First-principles data

pristine Cu(111), reaction Cu-[C4H11Si]* + HfCl4 → Cu-HfCl3* + [C4H11Si]Cl at a full inhibitor layer of butylsilane (bound by SiH3(nBu) → SiC4H11* + ½ H2; 6.1 per nm²), 1.48 nm² surface unit cell, gas-phase pressure of 10 Pa by transition-state theory on r²SCAN+rVV10 (remark: not checked against measurements; a surface atom is drawn up, over an unknown barrier; from a constrained structure, not a true saddle; with estimated vibrations) → base-10 logarithm of the Arrhenius A factor for reaction from the adsorbed precursor state in s⁻¹ at 250 °C 12.7, log10[k(250 °C)/s⁻¹] for the adsorbed precursor state reacting -51.6